Q: What does r2SCAN give for Mn3ReO6 (space group P21/c, monoclinic) (remark: not the ground state; doubtful)?
A: The β of the conventional cell is 124.5 °.